Calculated properties

crystal, symmetry, system, functional, remark, result
NiCl2(10-14) with one added NiCl2 unit, -, "reaction Ni* + 2 Cl* + NH3(g) → NiCl2(NH3)(g) at the added Ni atom (originally bonded to 4 Cl), 1.44 nm² cell", HSE06-D3(BJ)//r²SCAN+rVV10, not checked against measurements, ΔE_overall per atom removed 0.19 eV
La4B4Cl5, "C2/m, No. 12", "r²SCAN geometry, b < c < a setting", PBEsol, -, "resistivity × mean free path (constant MFP, based on direction-averaged conductivity) 105 ×10⁻¹⁶ Ω m²"
Ir4 cluster on W(110), -, "lowest-energy geometry found, no chemical reaction with the support", PBEsol, the same calculation in r2SCAN+rVV10 missed its lab check, "−E_form per atom of the adsorbed cluster, relative to isolated adatoms (positive = stable) 0.23 eV; E_detach (one atom to an isolated adatom) 0.45 eV; formation energy per atom relative to the bulk metal -0.28 eV; cluster binding energy per atom with respect to atoms in vacuum (> 0 if bound) 8.65 eV; E_2 + E_2 − EN (adsorbed clusters, N the total number of atoms) 0.77 eV"
gas-phase ligand exchange Ta((CH3)3CN)(N(CH3)2)3 + AlH3 → TaH((CH3)3CN)(N(CH3)2)2 + AlH2(N(CH3)2), -, -, PBE0-D3(BJ)//ωB97X-D3(BJ), not checked against measurements, reaction enthalpy ΔHr (298 K) -7.1 kJ mol⁻¹
OH-terminated α-cristobalite SiO2(101) with 4.9 single Si-OH groups per nm², -, "gain peak (mostly the O-H stretch of weakly hydrogen-bonded OH bonded to Si) in the infrared difference spectrum (after less before, reacting groups only, field normal to the surface, 20 cm-1 line width) of the step O-HfCl3* + H2S → O-HfCl2(SH)* + HCl (earlier: HfCl4 binds at O-H and loses Cl as HCl), 1.6 nm² per periodic cell", r²SCAN+rVV10, such values missed their lab check in r2SCAN+rVV10; the product may have lower forms, harmonic wavenumber 3396 cm-1
reaction Co(CO)3(NO)(g) + 3 H2O(g) → Co(s) + 3 CO2(g) + 3 H2(g) + NO(g), -, -, RPBE//rev-vdW-DF2, "this method missed its lab check, putting depositions too far uphill", "reaction energy without zero-point or thermal corrections 1.42 eV; thermodynamic driving force as ΔG of reaction at 200 °C, each gas at 1 bar -0.55 eV; thermodynamic driving force as ΔG of reaction at 300 °C, each gas at 1 bar -0.84 eV; thermodynamic driving force as ΔG of reaction at 400 °C, each gas at 1 bar -1.14 eV"
Si-H cleavage reaction between the F⁻ anion and silicon in aqueous media (cluster model: SiH(SiH3)2-H), -, "1 further explicit water, etchant at 1 mol/L, associative path", ωB97M-V/SMD//B3LYP-D4, "this method missed its lab check; the change with temperature is unreliable; with so few waters the separated reactants lie too high, so the etchant seems too reactive", Gibbs free energy barrier at 80 °C (largest rise from the reactants or any preceding minimum) 78.2 kJ mol⁻¹; log10(k_Eyring/s⁻¹) per bond at 80 °C with 1 mol/L etchant 1.3
gas-phase reaction e + CF3CN → CF2CN + F⁺ + 2e, -, parent molecule: trifluoroacetonitrile, CCSD(T)//ωB97X-D3(BJ), -, thermodynamic energy threshold E_thr at 0 K 22.40 eV
amorphous Si3N4 with 4.3 NH2 and 4.3 NH per nm², -, "reaction Si(OH)(OtBu)3 → C12H27O4Si* + H* (by O-H scission, opening one of the surface's Si-N bonds; Si(OH)(OtBu)3 = tris(tert-butoxy)(hydroxy)silane), 1.16 nm² cell", optB88-vdW//r²SCAN+rVV10, not checked against measurements; its edge-sharing tetrahedra may be unusually reactive; one patch of a glass that a learned potential made; the slab has a lower form, "ΔEr for forming the adsorbed products from the non-interacting reactants, with the surface annealed -2.09 eV"
amorphous In-Ga-Zn-O (In:Ga:Zn = 3:1:1), -, "O atom (bonded to 1 In and 2 Ga; 3.30 Å from the defect) at an O vacancy (charge 0; the missing O was bonded to 3 In and 1 Ga; nearest metals Ga at 1.6 Å, In at 1.8 Å, In at 2.4 Å, In at 2.7 Å and In at 3.4 Å)", r²SCAN, such values missed their lab check; a learned potential made the glass, ¹⁷O quadrupolar coupling constant C_Q 5.57 MHz; quadrupolar asymmetry parameter ηQ 0.33
elementary step SiF3N(CH3)2* → N(CH3)2* + SiF3* on NiSi(111) with mixed Ni/Si termination, -, -, rev-vdW-DF2, -, N-Si separation at the saddle point for the dissociating bond 1.91 angstrom; magnitude of the TS imaginary frequency with the slab atoms held fixed 66 cm-1; net Bader charge on the adsorbate in the activated complex -0.38 e; ZPE correction to the forward barrier -0.02 eV
Al on W's site in a stack of orthorhombic Hf0.5Zr0.5O2 between W(001) electrodes, -, "in the electrode's outer plane at interface 1, at a site bonded to 2 Hf + 8 W, 7.5×10¹³ per cm²", PBEsol, one site in one model; not checked against measurements, formation energy at the electrode's Fermi level (against fcc Al and bcc W) -0.90 eV
gas-phase ion-pair dissociation e⁻ + CoBr(CO)2 → Co(CO)2⁺ + Br⁻ + e⁻, -, -, CCSD(T)//ωB97X-D3(BJ), not checked against measurements, thermodynamic energy threshold E_thr at 0 K 7.01 eV
reaction Ru(CH2CHCHCH2)(PhEt)* → Ru(cyclo[C(CH2CH2)CHCHCHCHCH])(CH2CHCHCH2)* + H* on Ru(10-15), -, PhEt: ethylbenzene, harmonic transition-state theory on r²SCAN+rVV10//rev-vdW-DF2, the same calculation in rev-vdW-DF2 missed its lab check on barriers; a bond is so stretched that an adsorbate may be little more than its pieces; DFT didn't follow the whole path; further bonds break past the saddle, "log₁₀(k_−1/s⁻¹), reverse step, per site with θ = 1 for each reacting adsorbate, T = 300 °C -7.1"
alpha-Al2O3, -, "C(i) center, charge +1, spin 1/2, about C1 symmetry, nucleus: Al with 5 O at 1.80 to 2.06 Å and 1 C at 1.86 Å, 1.86 Å from the atom with the most spin", r²SCAN on HSE06 geometries, this charge is never the stable one, quadrupole coupling constant CQ(²⁷Al) -18.8 MHz; net spin within the atom's Voronoi cell 0.004 electrons
dissociative electron capture by gaseous CFCl2Br to give CFClBr + Cl⁻, -, -, ωB97M-V//ωB97X-D3(BJ), not checked against measurements, thermodynamic energy threshold E_thr at 0 K -0.35 eV